scalar-relativistic Hartree-Fock predicts that an isolated pair of neutral Rb and Ir atoms (lowest electronic state found, relative to the separate atoms) (remark: not checked against measurements; lacks spin-orbit coupling, which matters here) has an interaction potential at an internuclear distance of 1.8 Å of 8.006 eV, an interaction potential at an internuclear distance of 2 Å of 3.921 eV, an interaction potential at an internuclear distance of 2.2 Å of 2.041 eV and an interaction potential at an internuclear distance of 2.4 Å of 0.979 eV.
scalar-relativistic PBE0 gives an isolated system of one neutral beryllium atom and one neutral tungsten atom (lowest-lying state found, measured from the free-atom dissociation limit) (remark: not checked against measurements; lacks spin-orbit coupling, which matters here) an interaction potential at an internuclear distance of 0.7 Å of 158.6 eV, an interaction potential at an internuclear distance of 0.8 Å of 95.88 eV, an interaction potential at an internuclear distance of 0.9 Å of 58.48 eV, an interaction potential at an internuclear distance of 1 Å of 36.18 eV, an interaction potential at an internuclear distance of 1.1 Å of 23.00 eV and an interaction potential at an internuclear distance of 1.2 Å of 15.23 eV.
scalar-relativistic r2SCAN gives an isolated pair of neutral Se and In atoms (lowest electronic state found, relative to the separate atoms) (remark: not checked against measurements) an interaction potential at an internuclear distance of 0.3 Å of 10033.5 eV, an interaction potential at an internuclear distance of 0.35 Å of 6778.0 eV, an interaction potential at an internuclear distance of 0.45 Å of 3387.2 eV, an interaction potential at an internuclear distance of 0.5 Å of 2427.4 eV, an interaction potential at an internuclear distance of 0.6 Å of 1355.0 eV and an interaction potential at an internuclear distance of 0.7 Å of 812.9 eV.
scalar-relativistic MP2 gives an isolated system of one neutral boron atom and one neutral lutetium atom (lowest-lying state found, measured from the free-atom dissociation limit) (remark: not checked against measurements) an interaction potential at an internuclear distance of 1.1 Å of 23.01 eV, an interaction potential at an internuclear distance of 1.2 Å of 14.05 eV, an interaction potential at an internuclear distance of 1.3 Å of 8.631 eV, an interaction potential at an internuclear distance of 1.4 Å of 5.193 eV, an interaction potential at an internuclear distance of 1.5 Å of 2.936 eV and an interaction potential at an internuclear distance of 1.6 Å of 1.464 eV.
scalar-relativistic MP2 gives an isolated system of one neutral helium atom and one neutral cesium atom (lowest-lying state found, measured from the free-atom dissociation limit) (remark: not checked against measurements) an interaction potential at an internuclear distance of 0.9 Å of 48.01 eV, an interaction potential at an internuclear distance of 1 Å of 33.52 eV, an interaction potential at an internuclear distance of 1.1 Å of 24.10 eV, an interaction potential at an internuclear distance of 1.2 Å of 17.64 eV, an interaction potential at an internuclear distance of 1.3 Å of 13.02 eV and an interaction potential at an internuclear distance of 1.4 Å of 9.601 eV.
scalar-relativistic r2SCAN predicts that an isolated pair of neutral Ca and Ge atoms (lowest electronic state found, relative to the separate atoms) (remark: not checked against measurements) has an interaction potential at an internuclear distance of 0.5 Å of 1178.5 eV, an interaction potential at an internuclear distance of 0.6 Å of 638.3 eV, an interaction potential at an internuclear distance of 0.7 Å of 379.0 eV, an interaction potential at an internuclear distance of 0.8 Å of 241.6 eV, an interaction potential at an internuclear distance of 0.9 Å of 159.6 eV and an interaction potential at an internuclear distance of 1 Å of 105.2 eV.
scalar-relativistic MP2 predicts that an isolated system of one neutral yttrium atom and one neutral tungsten atom (lowest-lying state found, measured from the free-atom dissociation limit) (remark: not checked against measurements; lacks spin-orbit coupling, which matters here; less sure, as one determinant describes the pair poorly) has an interaction potential at an internuclear distance of 2 Å of -1.632 eV and an interaction potential at an internuclear distance of 2.2 Å of -1.267 eV.
scalar-relativistic Hartree-Fock gives an isolated system of one neutral beryllium atom and one neutral cobalt atom (lowest-lying state found, measured from the free-atom dissociation limit) (remark: not checked against measurements) an interaction potential at an internuclear distance of 0.1 Å of 7794.6 eV, an interaction potential at an internuclear distance of 0.125 Å of 5452.2 eV, an interaction potential at an internuclear distance of 0.15 Å of 3993.0 eV, an interaction potential at an internuclear distance of 0.2 Å of 2307.3 eV, an interaction potential at an internuclear distance of 0.25 Å of 1419.7 eV and an interaction potential at an internuclear distance of 0.3 Å of 920.4 eV.
scalar-relativistic PBE0 gives an isolated system of one neutral zinc atom and one neutral palladium atom (lowest-lying state found, measured from the free-atom dissociation limit) (remark: not checked against measurements) an interaction potential at an internuclear distance of 1.3 Å of 37.16 eV, an interaction potential at an internuclear distance of 1.4 Å of 22.87 eV, an interaction potential at an internuclear distance of 1.5 Å of 13.76 eV, an interaction potential at an internuclear distance of 1.6 Å of 7.960 eV, an interaction potential at an internuclear distance of 1.8 Å of 1.961 eV and an interaction potential at an internuclear distance of 2 Å of -0.318 eV.
scalar-relativistic r2SCAN predicts that an isolated pair of neutral V and Au atoms (lowest electronic state found, relative to the separate atoms) (remark: not checked against measurements; r2SCAN's free V atom has a configuration that isn't the lowest in CCSD(T)) has an interaction potential at an internuclear distance of 1.6 Å of 8.660 eV, an interaction potential at an internuclear distance of 1.8 Å of 1.793 eV, an interaction potential at an internuclear distance of 2 Å of -1.197 eV and an interaction potential at an internuclear distance of 2.2 Å of -2.433 eV.
scalar-relativistic Hartree-Fock predicts that an isolated system of one neutral titanium atom and one neutral hafnium atom (lowest-lying state found, measured from the free-atom dissociation limit) (remark: not checked against measurements) has an interaction potential at an internuclear distance of 0.7 Å of 626.6 eV, an interaction potential at an internuclear distance of 0.8 Å of 368.1 eV and an interaction potential at an internuclear distance of 0.9 Å of 221.9 eV.
scalar-relativistic Hartree-Fock predicts that an isolated system of one neutral strontium atom and one neutral silver atom (lowest-lying state found, measured from the free-atom dissociation limit) (remark: not checked against measurements) has an interaction potential at an internuclear distance of 0.3 Å of 10638.3 eV, an interaction potential at an internuclear distance of 0.35 Å of 7253.5 eV, an interaction potential at an internuclear distance of 0.4 Å of 5131.4 eV, an interaction potential at an internuclear distance of 0.45 Å of 3607.8 eV, an interaction potential at an internuclear distance of 0.5 Å of 2613.3 eV and an interaction potential at an internuclear distance of 0.6 Å of 1487.1 eV.
scalar-relativistic r2SCAN predicts that an isolated system of one neutral indium atom and one neutral osmium atom (lowest-lying state found, measured from the free-atom dissociation limit) (remark: not checked against measurements; lacks spin-orbit coupling, which matters here) has an interaction potential at an internuclear distance of 1.8 Å of 7.378 eV, an interaction potential at an internuclear distance of 2 Å of 1.427 eV, an interaction potential at an internuclear distance of 2.2 Å of -1.249 eV and an interaction potential at an internuclear distance of 2.4 Å of -2.361 eV.
scalar-relativistic ωB97M-V gives an isolated system of one neutral nitrogen atom and one neutral tellurium atom (lowest-lying state found, measured from the free-atom dissociation limit) (remark: not checked against measurements) an interaction potential at an internuclear distance of 0.15 Å of 11834.7 eV, an interaction potential at an internuclear distance of 0.2 Å of 6849.2 eV, an interaction potential at an internuclear distance of 0.25 Å of 4239.0 eV, an interaction potential at an internuclear distance of 0.3 Å of 2787.1 eV, an interaction potential at an internuclear distance of 0.35 Å of 1938.1 eV and an interaction potential at an internuclear distance of 0.4 Å of 1403.5 eV.
scalar-relativistic MP2 predicts that an isolated system of one neutral manganese atom and one neutral krypton atom (lowest-lying state found, measured from the free-atom dissociation limit) (remark: not checked against measurements; less sure, as one determinant describes the pair poorly) has an interaction potential at an internuclear distance of 1.5 Å of 16.71 eV.
scalar-relativistic LDA gives an isolated system of one neutral nitrogen atom and one neutral indium atom (lowest-lying state found, measured from the free-atom dissociation limit) (remark: not checked against measurements) an interaction potential at an internuclear distance of 1.6 Å of -0.450 eV, an interaction potential at an internuclear distance of 1.8 Å of -2.134 eV and an interaction potential at an internuclear distance of 2 Å of -2.611 eV.
scalar-relativistic PBE0 predicts that an isolated pair of neutral Nb and Cd atoms (lowest electronic state found, relative to the separate atoms) (remark: not checked against measurements) has an interaction potential at an internuclear distance of 0.7 Å of 968.4 eV, an interaction potential at an internuclear distance of 0.8 Å of 570.5 eV, an interaction potential at an internuclear distance of 0.9 Å of 344.7 eV, an interaction potential at an internuclear distance of 1 Å of 216.0 eV, an interaction potential at an internuclear distance of 1.1 Å of 139.7 eV and an interaction potential at an internuclear distance of 1.2 Å of 92.59 eV.
scalar-relativistic PBE0 predicts that an isolated pair of neutral Sc and Ti atoms (lowest electronic state found, relative to the separate atoms) (remark: not checked against measurements) has an interaction potential at an internuclear distance of 1.1 Å of 45.27 eV, an interaction potential at an internuclear distance of 1.2 Å of 28.53 eV, an interaction potential at an internuclear distance of 1.3 Å of 17.38 eV, an interaction potential at an internuclear distance of 1.4 Å of 10.11 eV, an interaction potential at an internuclear distance of 1.5 Å of 5.505 eV and an interaction potential at an internuclear distance of 1.6 Å of 2.719 eV.
scalar-relativistic PBE0 gives an isolated system of one neutral aluminum atom and one neutral titanium atom (lowest-lying state found, measured from the free-atom dissociation limit) (remark: not checked against measurements) an interaction potential at an internuclear distance of 0.45 Å of 867.1 eV, an interaction potential at an internuclear distance of 0.5 Å of 639.1 eV, an interaction potential at an internuclear distance of 0.6 Å of 375.7 eV, an interaction potential at an internuclear distance of 0.7 Å of 241.8 eV, an interaction potential at an internuclear distance of 0.8 Å of 164.4 eV and an interaction potential at an internuclear distance of 0.9 Å of 108.6 eV.
scalar-relativistic LDA gives an isolated system of one neutral silicon atom and one neutral lead atom (lowest-lying state found, measured from the free-atom dissociation limit) (remark: not checked against measurements) an interaction potential at an internuclear distance of 0.25 Å of 10658.6 eV, an interaction potential at an internuclear distance of 0.3 Å of 6847.9 eV, an interaction potential at an internuclear distance of 0.35 Å of 4626.5 eV, an interaction potential at an internuclear distance of 0.4 Å of 3232.2 eV, an interaction potential at an internuclear distance of 0.45 Å of 2306.4 eV and an interaction potential at an internuclear distance of 0.5 Å of 1679.4 eV.
scalar-relativistic Hartree-Fock predicts that an isolated system of one neutral gold atom and one neutral mercury atom (lowest-lying state found, measured from the free-atom dissociation limit) (remark: not checked against measurements) has an interaction potential at an internuclear distance of 1.6 Å of 31.72 eV, an interaction potential at an internuclear distance of 1.8 Å of 13.31 eV, an interaction potential at an internuclear distance of 2 Å of 5.283 eV, an interaction potential at an internuclear distance of 2.2 Å of 1.900 eV, an interaction potential at an internuclear distance of 2.4 Å of 0.563 eV and an interaction potential at an internuclear distance of 2.6 Å of 0.098 eV.
scalar-relativistic CCSD(T) predicts that an isolated system of one neutral helium atom and one neutral gold atom (lowest-lying state found, measured from the free-atom dissociation limit) (remark: not checked against measurements) has an interaction potential at an internuclear distance of 0.8 Å of 51.74 eV, an interaction potential at an internuclear distance of 0.9 Å of 31.69 eV, an interaction potential at an internuclear distance of 1 Å of 19.56 eV, an interaction potential at an internuclear distance of 1.1 Å of 12.14 eV, an interaction potential at an internuclear distance of 1.2 Å of 7.622 eV and an interaction potential at an internuclear distance of 1.3 Å of 4.877 eV.
scalar-relativistic CCSD(T) predicts that an isolated system of one neutral calcium atom and one neutral iron atom (lowest-lying state found, measured from the free-atom dissociation limit) (remark: not checked against measurements) has an interaction potential at an internuclear distance of 2 Å of 1.756 eV and an interaction potential at an internuclear distance of 2.2 Å of 0.945 eV.
scalar-relativistic CCSD(T) gives an isolated system of one neutral rubidium atom and one neutral hafnium atom (lowest-lying state found, measured from the free-atom dissociation limit) (remark: not checked against measurements; lacks spin-orbit coupling, which matters here) an interaction potential at an internuclear distance of 1.8 Å of 11.06 eV, an interaction potential at an internuclear distance of 2 Å of 5.558 eV, an interaction potential at an internuclear distance of 2.2 Å of 2.900 eV, an interaction potential at an internuclear distance of 2.4 Å of 1.568 eV, an interaction potential at an internuclear distance of 2.6 Å of 0.850 eV and an interaction potential at an internuclear distance of 2.8 Å of 0.441 eV.